Computed values

[ωB97M-V//ωB97X-D3(BJ)] gaseous Ti(vinyl)(NMe2)3, name: tris(dimethylamido)(vinyl)titanium: Ti 3d share of the extra electron's orbital in the relaxed anion = 89 %, C 2p share of the extra electron's orbital in the relaxed anion = 7 %, root-mean-square radius of the extra electron's orbital in the relaxed anion = 1.3 Å